Computed values

Compound & Space group & System & Theory & Result & experiment \\
\hline
ZnIr3W2 & P-6m2, no. 187 & - & DFT (r2SCAN) & density 19.11 g cm⁻³; decomposition energy (negative if stable) 100 meV/atom; atomisation energy per atom 6.69 eV atom⁻¹; electronic density of states at the Fermi level N(EF) 0.45 per eV per atom & - \\
ScSeI & Pmmn & - & hybrid DFT (HSE06) & calculated minimum direct band gap 2.34 eV & - \\
half-Heusler BiMgLi & - & - & DFT (r2SCAN) & net magnetic moment μ 0.00 μB/atom & - \\
AlSc3O & P63/mmc, no. 194 & - & r²SCAN+rVV10 & density 3.52 g cm⁻³; decomposition energy (negative if stable) -40 meV/atom; atomisation energy per atom 5.44 eV atom⁻¹ & - \\
Pb2BaBrF5 & P4/mmm, no. 123 & - & hybrid DFT (HSE06) & calculated band gap Eg 3.84 eV & - \\
YNi5 & P6/mmm & - & DFT (r2SCAN) & formation energy from the elements -0.29 eV atom⁻¹ & formation enthalpy -204 kJ/mol (298 K, aluminium solution calorimetry) \\
SrPdSi3 & P4/nmm & - & DFT (r2SCAN) & formation energy from the elements -0.45 eV atom⁻¹ & - \\
ordered LiMg0.5Zn0.5N & R3m, no. 160 & - & hybrid DFT (HSE06) & calculated band gap Eg 2.68 eV & - \\
LiScH & P4/nmm & - & DFT (r2SCAN) & density 1.87 g cm⁻³; decomposition energy (negative if stable) 62 meV/atom; atomisation energy per atom 2.96 eV atom⁻¹; electronic density of states at the Fermi level N(EF) 0.36 per eV per atom & - \\
Au2S3O12 & Cc, no. 9 & start: HSE06 & G₀W₀@HSE06 with spin-orbit coupling & calculated band gap Eg 4.33 eV & - \\
NdOBr & P4/nmm, no. 129 & - & r²SCAN+D4 & static εr 12.4 & - \\
AlCdF5 & Immm, no. 71 & - & hybrid DFT (HSE06) & calculated band gap Eg 7.24 eV & - \\